First-principles data

Cs$_5$AsS$_4$ [Cmc2$_1$] by HSE06+D3 -> magnetic moment 0.00 μB/atom
Ru$_2$NaK$_3$O$_8$ [C2/c], (010) face by r2SCAN -> surface energy 0.34 J m⁻²
AlIr$_3$Ti$_2$ [C2/m], (310) face, sites: 2 by RPA, on RPBE's structures -> CO adsorption energy (RPA) -1.40 eV
FeO [C2/m] by r2SCAN -> computed band-gap energy 0.47 eV
SnZrSe$_4$ [Cmc2$_1$] by rev-vdW-DF2 -> density 5.49 g cm⁻³, energy relative to competing phases 47 meV/atom
MnRbN$_2$ [Cmce] by r2SCAN -> shear modulus of elasticity 20 GPa, E-modulus 53 GPa
GdK$_2$Br$_5$ [Pnma] by r²SCAN+U ΔSCF, scaled to measurement -> estimated energy of the first Ce³⁺ 4f–5d absorption band 3.57 eV
TbCsS$_2$ [R$\bar{3}$m] by r²SCAN+rVV10 -> shear modulus of elasticity 29 GPa, E-modulus 72 GPa
Mg5InGa6Al3Te20 [C2] by HSE06 -> computed band-gap energy 2.36 eV
Cd6Zn(SH)S6Cl [Pmn21] by r2SCAN -> computed smallest valence-to-conduction band separation at the same k-point 1.83 eV, computed electronic band gap E$_g$ with SOC included 1.83 eV
MnTaSb [I4/mmm] by r2SCAN -> average volume per atom 19.4 Å^3/atom
Ir$_2$MnHf [Fm$\bar{3}$m] by r2SCAN -> ΔE$_f$ -0.81 eV per atom
ZnCdNi$_6$B$_4$ [P6$_4$22], (10$\bar{1}$0) face by r2SCAN -> r²SCAN adsorption energy of H -0.88 eV, *CH$_3$ adsorption energy ΔE from r2SCAN -0.36 eV, r2SCAN adsorption energy of H relative to that of CH$_3$ -0.52 eV
NiB$_{32}$As$_{32}$ [P$\bar{4}$3m], Be substitutional on B by the study of a defect (r²SCAN, against HSE06's band edges) -> defect formation enthalpy at mid-gap E$_F$ under the growth conditions most favourable to the defect 0.09 eV
Rb2LiGe3As [P213] by HSE06 -> computed smallest valence-to-conduction band separation at the same k-point 2.16 eV, computed electronic band gap E$_g$ with SOC included 2.07 eV, density 3.71 g cm⁻³, energy relative to competing phases 47 meV/atom
Os$_2$K$_2$O$_9$ [P$\bar{1}$] by r2SCAN -> average volume per atom 15.7 Å^3/atom